Computed values

Crystal; Space group; Method; Remark; Theoretical direct band gap [eV]; observed
KPrPd6O8 (potassium praseodymium palladium oxide); Pm-3; hybrid DFT (HSE06); 4f levels left out; 0.39; -
ZnF2 (zinc fluoride); I-42d; DFT (r2SCAN); -; 4.89; ZnF2 (P42/mnm): band gap = 7.0 eV